When a complex of an yttrium-for-aluminum substitution and a native oxygen interstitial in α-Al₂O₃ (charge -1, spin 1/2, about C1 symmetry, nucleus: O with 4 Al at 1.85 to 1.98 Å, 2.23 Å from the atom with the most spin) is calculated with HSE06 hybrid DFT (remark: this charge is never the stable one), the ¹⁷O Fermi contact term is -22.2 MHz, the anisotropic part b of the ¹⁷O hyperfine interaction (A∥ = a_iso + 2b) is -6.09 MHz, the ¹⁷O quadrupole coupling constant is 2.13 MHz, the EFG asymmetry (V_xx − V_yy)/V_zz is 0.70, the integrated spin magnetization in the atom's Voronoi volume is 0.033 electrons and the s-projected spin magnetization within the atom's PAW sphere is 0.003 electrons.
We ran HSE06 hybrid DFT on a complex of an aluminum-for-magnesium substitution and a hydrogen interstitial defect in Mg1 O1 [Fm3̄m] (charge +1, spin 1/2, about Cs symmetry, nucleus: O with 1 H at 1.91 Å and 6 Mg at 2.06 to 2.18 Å, 1.91 Å from the atom with the most spin, mean of 2 alike) (remark: this charge is never the stable one) and found that its ¹⁷O Fermi contact term is -89.5 MHz, its anisotropic part b of the ¹⁷O hyperfine interaction (A∥ = a_iso + 2b) is -21.3 MHz, its ¹⁷O quadrupole coupling constant is -0.64 MHz, its EFG asymmetry (V_xx − V_yy)/V_zz is 0.11, its integrated spin magnetization in the atom's Voronoi volume is 0.126 electrons and its s-projected spin magnetization within the atom's PAW sphere is 0.011 electrons.
We ran r2SCAN on HSE06 geometries on a complex of a boron-for-silicon substitution and a nitrogen-for-oxygen substitution in hafnon (HfSiO₄) (charge +3, spin 1/2, about C1 symmetry, nucleus: O with 1 B at 1.41 Å and 2 Hf at 2.13 to 2.34 Å, 2.58 Å from the atom with the most spin) (remark: in a test radical the isotropic part was over 25% off the all-electron value) and found that its ¹⁷O Fermi contact term is -1.28 MHz and its anisotropic part b of the ¹⁷O hyperfine interaction (A∥ = a_iso + 2b) is -2.08 MHz.
When Lu on Hf's site next to Ti on Hf's site in monoclinic HfO2 [P21/c] (charge +1, spin 1, about C1 symmetry, nucleus: O with 2 Hf at 2.13 to 2.21 Å and 1 Lu at 2.30 Å, 5.09 Å from the atom with the most spin) is calculated with HSE06 hybrid DFT, the ¹⁷O Fermi contact term is -22.9 MHz, the anisotropic part b of the ¹⁷O hyperfine interaction (A∥ = a_iso + 2b) is -59.7 MHz, the ¹⁷O quadrupole coupling constant is -14.0 MHz, the EFG asymmetry (V_xx − V_yy)/V_zz is 0.27, the integrated spin magnetization in the atom's Voronoi volume is 0.802 electrons and the s-projected spin magnetization within the atom's PAW sphere is 0.012 electrons.
We ran PBEsol on HSE06 geometries on a complex of a nitrogen-for-oxygen substitution and a scandium-for-zirconium substitution in monoclinic ZrO₂ (charge -1, spin 1/2, on the O site with 4 Zr at a mean 2.21 Å, about C1 symmetry, nucleus: O with 3 Zr at 2.15 to 2.28 Å and 1 Sc at 2.20 Å, 2.69 Å from the atom with the most spin) (remark: this charge is never the stable one) and found that its ¹⁷O Fermi contact term is -11.5 MHz, its anisotropic part b of the ¹⁷O hyperfine interaction (A∥ = a_iso + 2b) is -7.79 MHz, its ¹⁷O quadrupole coupling constant is -1.16 MHz and its integrated spin magnetization in the atom's Voronoi volume is 0.048 electrons.
When a complex of a nitrogen-for-oxygen substitution and a nitrogen-for-oxygen substitution in Ga1 In1 O4 Zn1 [P2/m] (Ga and Zn ordered in rows, charge -1, spin 1/2, on the O site with 2 Ga and 2 Zn at a mean 2.03 Å and the O site with 2 Ga and 2 Zn at a mean 2.03 Å, about C1 symmetry, nucleus: O with 1 Ga at 1.84 Å and 2 Zn at 1.92 to 2.02 Å, 2.83 Å from the atom with the most spin) is calculated with DD-PBE0 on HSE06 geometries, the ¹⁷O Fermi contact term is -12.3 MHz, the anisotropic part b of the ¹⁷O hyperfine interaction (A∥ = a_iso + 2b) is -6.89 MHz and the integrated spin magnetization in the atom's Voronoi volume is 0.037 electrons.
We ran r2SCAN on HSE06 geometries on a complex of a nitrogen-for-oxygen substitution and a vacant oxygen site in zircon-type ZrSiO₄ (charge 0, spin 1/2, about Cs symmetry, nucleus: O with 1 Si at 1.63 Å and 2 Zr at 2.16 to 2.24 Å, 3.54 Å from the atom with the most spin, mean of 2 alike) (remark: this charge is never the stable one; in a test radical the isotropic part was over 25% off the all-electron value) and found that its ¹⁷O Fermi contact term is -6.99 MHz and its anisotropic part b of the ¹⁷O hyperfine interaction (A∥ = a_iso + 2b) is -2.77 MHz.
We ran DD-PBE0 on HSE06 geometries on a chromium-for-indium substitution in c-In₂O₃ (charge +2, spin 1/2, on the In site with 6 O at a mean 2.19 Å, about C2 symmetry, nucleus: O with 1 Cr at 1.73 Å and 2 In at 2.38 to 2.49 Å, 1.73 Å from the atom with the most spin, mean of 2 alike) and found that its ¹⁷O Fermi contact term is 6.87 MHz, its anisotropic part b of the ¹⁷O hyperfine interaction (A∥ = a_iso + 2b) is -7.91 MHz, its ¹⁷O quadrupole coupling constant is -3.30 MHz and its integrated spin magnetization in the atom's Voronoi volume is -0.087 electrons.
When Co on Hf's site in HfZrO4 [Pc] (polar orthorhombic phase, Hf and Zr in alternate (001) planes, charge -3, spin 1, about C1 symmetry, nucleus: O with 1 Hf at 1.98 Å, 1 Zr at 2.04 Å and 1 Co at 2.09 Å, 2.09 Å from the atom with the most spin) is calculated with PBEsol on HSE06 geometries, the ¹⁷O Fermi contact term is -14.0 MHz, the anisotropic part b of the ¹⁷O hyperfine interaction (A∥ = a_iso + 2b) is -2.62 MHz, the ¹⁷O quadrupole coupling constant is -2.01 MHz and the integrated spin magnetization in the atom's Voronoi volume is 0.024 electrons.
When a complex of a sulfur-for-oxygen substitution and a vacant zinc site in B4 ZnO (charge -1, spin 1/2, about Cs symmetry, nucleus: O with 4 Zn at 1.96 to 1.99 Å, 3.59 Å from the atom with the most spin, mean of 2 alike) is calculated with DD-PBE0 on HSE06 geometries (remark: this charge is never the stable one), the ¹⁷O Fermi contact term is -4.21 MHz, the anisotropic part b of the ¹⁷O hyperfine interaction (A∥ = a_iso + 2b) is -3.92 MHz, the ¹⁷O quadrupole coupling constant is -0.47 MHz and the integrated spin magnetization in the atom's Voronoi volume is 0.022 electrons.
When a chromium-for-silicon substitution in sinoite (Si₂N₂O) (charge -1, spin 3/2, about C1 symmetry, nucleus: O with 1 Si at 1.59 Å and 1 Cr at 1.84 Å, 1.84 Å from the atom with the most spin) is calculated with DD-PBE0 on HSE06 geometries, the ¹⁷O Fermi contact term is -0.86 MHz, the anisotropic part b of the ¹⁷O hyperfine interaction (A∥ = a_iso + 2b) is -2.75 MHz, the ¹⁷O quadrupole coupling constant is -3.00 MHz and the integrated spin magnetization in the atom's Voronoi volume is 0.060 electrons.
When Mg on Ge's site in α-quartz GeO2 [P3121] (charge +2, spin 2, about C1 symmetry, nucleus: O with 1 Ge at 1.82 Å and 1 Mg at 2.13 Å, 3.07 Å from the atom with the most spin, mean of 3 alike) is calculated with DD-PBE0 on HSE06 geometries (remark: a lower, rearranged state exists; the ground state is unsure), the ¹⁷O Fermi contact term is -14.4 MHz, the anisotropic part b of the ¹⁷O hyperfine interaction (A∥ = a_iso + 2b) is -34.3 MHz, the ¹⁷O quadrupole coupling constant is -14.9 MHz and the integrated spin magnetization in the atom's Voronoi volume is 0.946 electrons.
We ran DD-PBE0 on HSE06 geometries on a complex of a zirconium-for-gallium substitution and a native oxygen interstitial in β-Ga₂O₃ (charge 0, spin 1/2, on the Ga site with 6 O at a mean 2.00 Å, about C1 symmetry, nucleus: O with 3 Ga at 1.81 to 1.97 Å, 4.41 Å from the atom with the most spin) (remark: this charge is never the stable one) and found that its ¹⁷O Fermi contact term is -13.3 MHz, its anisotropic part b of the ¹⁷O hyperfine interaction (A∥ = a_iso + 2b) is -4.14 MHz, its ¹⁷O quadrupole coupling constant is 6.53 MHz and its integrated spin magnetization in the atom's Voronoi volume is 0.022 electrons.
When a chromium-for-titanium substitution in anatase (TiO₂) (charge +1, spin 1/2, about Cs symmetry, nucleus: O with 2 Ti at 1.93 to 1.96 Å and 1 Cr at 1.98 Å, 1.98 Å from the atom with the most spin) is calculated with r2SCAN on HSE06 geometries (remark: in a test radical the isotropic part was over 25% off the all-electron value), the ¹⁷O Fermi contact term is 1.76 MHz and the anisotropic part b of the ¹⁷O hyperfine interaction (A∥ = a_iso + 2b) is 1.92 MHz.
We ran PBEsol on HSE06 geometries on a complex of a fluorine-for-oxygen substitution and a zirconium-for-silicon substitution in quartz (SiO₂) [P3₂21] (charge 0, spin 1/2, about C1 symmetry, nucleus: O with 1 Si at 1.60 Å and 1 Zr at 1.93 Å, 1.93 Å from the atom with the most spin) (remark: this charge is never the stable one) and found that its ¹⁷O Fermi contact term is 2.82 MHz, its anisotropic part b of the ¹⁷O hyperfine interaction (A∥ = a_iso + 2b) is -1.05 MHz, its ¹⁷O quadrupole coupling constant is -2.11 MHz and its integrated spin magnetization in the atom's Voronoi volume is 0.020 electrons.
When an antimony-for-yttrium substitution in cubic Y₂O₃ (charge +1, spin 1/2, on the Y site with 6 O at a mean 2.28 Å, about C3 symmetry, nucleus: O with 1 Sb at 2.22 Å and 3 Y at 2.29 to 2.35 Å, 2.22 Å from the atom with the most spin, mean of 3 alike) is calculated with r2SCAN on HSE06 geometries (remark: this charge is never the stable one; in a test radical the isotropic part was over 25% off the all-electron value), the ¹⁷O Fermi contact term is -81.7 MHz and the anisotropic part b of the ¹⁷O hyperfine interaction (A∥ = a_iso + 2b) is -17.0 MHz.
We ran r2SCAN on HSE06 geometries on a calcium-for-tin substitution in rutile SnO₂ (charge +1, spin 3/2, about Cs symmetry, nucleus: O with 2 Sn at 2.13 to 2.14 Å and 1 Ca at 2.32 Å, with the most spin, mean of 3 alike) (remark: the ground state is unsure; in a test radical the isotropic part was over 25% off the all-electron value) and found that its ¹⁷O Fermi contact term is -28.6 MHz and its anisotropic part b of the ¹⁷O hyperfine interaction (A∥ = a_iso + 2b) is -36.8 MHz.